{"compound": "OH on bare La2O3(0001) in its hexagonal polymorph", "system": "coverage 0.83 per nm², intact", "method": "r2SCAN+rVV10", "shortest O_ads–La_surf bond distance [Å]": 2.44, "maximum adsorption-induced O–H bond length change [Å]": -0.011}